Simulation summary

compound; space group; system; theory; remark; result
gas-phase protolysis Pt(CH3)2(cod) + HCOOH → Pt(HCOO)(CH3)(cod) + CH4; -; cod: 1,5-cyclooctadiene; PW6B95-D3(BJ)//ωB97X-D3(BJ); the same calculation in ωB97M-V missed its lab check on activation energies; Δ‡H at 298 K (singlet PES, referenced to separated reactants) 74.2 kJ mol⁻¹
α-cristobalite SiO2(101) with 4.9 single silanols per nm²; -; ordered monolayer of the silanetriol C11H24O3Si (O-H* + R-Si(OH)3 → O-Si(OH)2R* + H2O, R = undec-10-enyl), 4.9 molecules per nm², 2 per cell; BEEF-vdW on rev-vdW-DF2 geometries; "not checked against measurements; the silanes aren't cross-linked"; reaction energy per molecule relative to the uncoated surface and gas-phase molecules (negative = favorable) -1.19 eV
Si2CN4; Aea2; B incorporated on the N sublattice, on the 8b site with 1 C neighbours at a mean 1.21 Å, with chemical potentials relative to the elements of -2.75 eV for B and 0 eV for N; r2SCAN with HSE06 band edges; "the host itself is unstable; the chemical potentials are unsure; not converged with the cell's size; not checked against measurements"; "formation energy (charge +2, Fermi level at VBM) 2.47 eV; formation energy (charge +1, Fermi level at VBM) 3.71 eV; formation energy (charge 0, Fermi level at VBM) 6.61 eV; formation energy (charge -1, Fermi level at VBM) 10.30 eV; formation energy (charge -2, Fermi level at VBM) 15.21 eV; formation energy with the Fermi level at midgap 6.59 eV"
gas-phase reaction Al(Me-amd)(CH3)2 → Al(CH3)3 + CH3NCNCH3; -; Me-amd: N,N'-dimethylacetamidinate; r2SCAN-D4//PBE0-D3(BJ); not checked against measurements; ΔH_rxn at 298 K 263.0 kJ mol⁻¹
IrAl; Pm-3m; freestanding 1.91 nm thick membrane with (110) surface orientation, made, 9-atomic-layer-thick film; r²SCAN; not checked against measurements; "formation energy per atom relative to the parent bulk crystal at 0 K 0.173 eV/atom; (E − E_bulk)/A at 0 K (A the nominal surface area) 1.97 J/m^2"
elementary step SiH(CH3)2* + * → Si(CH3)2* + H* on Ni(111); -; -; harmonic transition-state theory on RPBE//rev-vdW-DF2; -; log10(k_rev/s⁻¹) at 300 °C, per site at unit coverages 11.3
amorphous InGaZnO4 (cooled at 3 K/ps); -; "O atom (neighbours Ga at 1.82 Å (which has 4 O), Zn at 1.97 Å (3 O), Zn at 2.02 Å (5 O); 2.73 Å from the defect) at an O vacancy holding one H (charge +1; as H on metal; the missing O was bonded to 1 In, 1 Ga and 1 Zn; nearest metals In at 1.7 Å, Ga at 2.1 Å, Zn at 2.2 Å, Zn at 2.8 Å and Ga at 3.0 Å)"; LAK on r2SCAN geometries; "such values missed their lab check; a learned potential made the glass"; "¹⁷O quadrupole coupling C_Q (eQV_zz/h) 3.18 MHz; quadrupolar asymmetry parameter ηQ 0.14"
TiO2/HfO2 superlattice (rutile phase, (001) stacking); -; 7 and 1 cation planes in turn, stress-free, space group Pmna, the ideal rutile cell's axes a ≤ b, single domain at 0 K and fixed strain; LDA; "the same calculation in r2SCAN+rVV10 missed its lab check; undoped rutile TiO2 comes out much too soft"; "εr (E ⊥ layers, between ±1 MV/cm) 206; polarization change ΔP⊥ under 1 MV/cm applied normal to the layers 18.13 μC/cm2; out-of-plane ESD at 1 MV/cm 8.58 J/cm³"
wurtzite GaN; -; Sc incorporated on the Ga sublattice, neutral defects, 1 × 10²⁰ cm⁻³, directionally averaged; PBEsol (partly with r2SCAN force constants) + T-matrix and Boltzmann transport; "the same calculation in r2SCAN missed its lab check; from a small supercell, whose images affect the defect strongly"; "lattice thermal conductivity κL at 300 K in the mass-only approximation for defect scattering 187 W m⁻¹ K⁻¹; phonon thermal conductivity at 300 K with defect-induced force-constant changes but no mass difference 170 W m⁻¹ K⁻¹"
reaction SiHI2* → SiI2* + H* on CsCl-type RuSi(110); -; -; non-spin-polarized r2SCAN+rVV10//rev-vdW-DF2 in VASP; "the same calculation in rev-vdW-DF2 missed its lab check; these minima needn't be the lowest"; "forward activation energy from the local minimum immediately preceding the transition state 0.524 eV; reverse reaction barrier, Eb,rev, from the minimum reached by downhill relaxation from the TS to the product side 0.232 eV"
α-Al2O3; -; Ga incorporated on the Al sublattice, net charge -2, off-centre Ga in the optimised geometry; r2SCAN + T-matrix; "not checked against measurements; the defect's scattering is probably a little low; a weak resonance can come from the cell's size"; phonon-scattering resonance frequency f_res 3.3 THz
C2(ads) on Al3Ti(110) with Al termination; -; -; rev-vdW-DF2; -; "shortest C–Al bond length between adsorbate and surface 2.04 angstrom; shortest C–Ti bond length between adsorbate and surface 2.15 angstrom; intra-adsorbate C–C bond length 1.40 angstrom"
the reaction AlBr* → Al* + Br* on Mo(110); -; -; harmonic transition-state theory on rev-vdW-DF2; "this method missed its lab check on barriers; an earlier saddle may be higher; the saddle is mainly another motion than the bond's breaking"; "log₁₀ of the forward rate constant kf (s⁻¹) at 200 °C 11.9; log₁₀ of the forward rate constant kf (s⁻¹) at 300 °C 12.0; log₁₀ of the forward rate constant kf (s⁻¹) at 400 °C 12.0; log10(k_rev/s⁻¹) at 300 °C, per site at unit coverages 7.7; common logarithm of the reaction probability per molecule striking the surface from the gas at 300 °C 0.0"
NaSn2As2; R-3m; relaxed using the r2SCAN functional; r2SCAN + Boltzmann transport with a constant mean free path; "not checked against measurements; without dispersion, so weakly bound layers or chains may lie too far apart"; "three-axis average of the transverse orbital MR at a field-mean free path product of 100 T nm 0.92 %; three-axis average of the transverse orbital MR at a field-mean free path product of 1000 T nm 40 %; orbital Δρ∥/ρ0 averaged over three axes at Bℓ = 100 T·nm 0.53 %; orbital Δρ∥/ρ0 averaged over three axes at Bℓ = 1000 T·nm 21 %"
a-In-Ga-O (cation ratio In:Ga = 1:5); -; "O atom (bonded to 3 Ga; 3.40 Å from the defect) at interstitial H (charge -1; as a hydroxyl; nearest metals Ga at 2.6 Å, Ga at 2.6 Å, Ga at 2.7 Å, Ga at 2.8 Å and Ga at 2.8 Å)"; LAK on r2SCAN geometries; "such values missed their lab check; a learned potential made the glass; metals trap two of the electrons, and in HSE06 such forms are almost never as stable as charge +1; includes a lasting rearrangement of the glass"; ¹⁷O quadrupole coupling C_Q (eQV_zz/h) 4.19 MHz
gas-phase reaction [Ti(NHMe)4]2 → 2 Ti(NHMe)4; -; -; a collision-limit estimate on r2SCAN-D4//PBE0-D3(BJ); "not checked against measurements; at the collision or kT/h limit"; "maximum possible log10 k∞ at 300 °C, k∞ in s⁻¹ 13.1; maximum possible log10 k∞ at 400 °C, k∞ in s⁻¹ 13.1"
P-on-Ru substitutional defect at a CsCl-type RuAl Σ5 (310)[001] symmetric tilt CSL boundary; -; 1.18 at/nm² of solute; LAK + Landauer transport; "the same calculation in r2SCAN missed its lab check on pure metals' clean boundaries; may not be converged"; "ΔRA relative to the clean boundary 0 fΩ m²; ASR (area-specific resistance) 2.57 fΩ m²; electron reflection coefficient R (mean) 77.0 %; G/A (Landauer) 0.2991 ×10¹⁵ S/m²"
gaseous Ir(O)H; -; name: hydridooxoiridium; binary-encounter-Bethe (BEB) theory on Hartree-Fock orbitals with an ωB97M-V threshold; "not checked against measurements; Hartree-Fock's electronic state may differ from DFT's"; "total electron impact ionisation cross-section at 10 eV 0.0377 Å²; total electron impact ionisation cross-section at 12 eV 0.321 Å²; total electron impact ionisation cross-section at 15 eV 1.20 Å²; total electron impact ionisation cross-section at 20 eV 2.82 Å²; total electron impact ionisation cross-section at 30 eV 5.07 Å²; total electron impact ionisation cross-section at 50 eV 6.87 Å²"
SiH2Cl2(ads) on NbSi2(10-12) with Si termination; -; -; rev-vdW-DF2; "this method missed its lab check; some starts fell apart, so it may be short-lived"; "Ead (negative = bound) -0.94 eV; formation energy (gas-phase references: HCl, SiH4, H2) -2.53 eV"
gas-phase reaction VOCl3 → VOCl2 + Cl; -; -; PBE0-D3(BJ); -; "initial-state V-Cl bond length for the ligand that is lost 2.128 angstrom; Σ(Wiberg-Mayer bond orders) to the leaving ligand 0.99; relaxed bond stiffness (inverse compliance) of the bond being cleaved 281 N/m; total Bader charge of the departing ligand in the reactant complex -0.46 e; bond snapping energy (electronic, unrelaxed fragments) 343 kJ mol⁻¹"
Na–Ir pair (neutral atoms, isolated); -; minimum-energy electronic state among those found; scalar-relativistic r2SCAN; -; "highest occupied one-electron energy level at an internuclear separation of 1.2 Å -4.27 eV; highest occupied one-electron energy level at an internuclear separation of 1.3 Å -4.17 eV; highest occupied one-electron energy level at an internuclear separation of 1.4 Å -3.96 eV; highest occupied one-electron energy level at an internuclear separation of 1.5 Å -3.82 eV; highest occupied one-electron energy level at an internuclear separation of 1.6 Å -4.39 eV; highest occupied one-electron energy level at an internuclear separation of 1.8 Å -4.55 eV"
Nb3Al; Pm-3n; Al on the Nb site; r²SCAN; the lattice has imaginary phonons in one or more functionals; "relaxation volume in a 216-site supercell -1.5 Å3; d_min(defect–Nb) 2.67 angstrom; Bader charge on the Al point-defect atom 0.16 e"
one Pt atom on free-standing graphene with a divacancy whose 4 rim atoms are each terminated by one H; -; -; r2SCAN+rVV10; "this method missed its lab check; a lower state that displaces an atom of the sheet isn't counted"; "E_ads at the most favorable site, referenced to the isolated atom, positive for binding 2.84 eV; formation energy at the most stable site, referenced to bulk Pt 3.27 eV; most favorable site energy, adatom on the perfect sheet as reference -1.09 eV"
pristine NiAl (110) facet; -; "Si atom (in H7NSi3; bonded to 2 H and N, and to Ni of the surface) of reacted trisilylamine (split into H7NSi3 (on Al and Ni) and 2 × H (on Ni)), at a coverage of 1.08/nm²"; r2SCAN+rVV10; other products may be lower; "shortest Si-H bond distance 1.49 angstrom; largest bond length d(Si–H) 1.50 angstrom; d_Si-N 1.82 angstrom; Si–Ni bond length to the surface 2.29 angstrom; height h above the top non-H atom of the adsorbate-free slab 2.1 angstrom"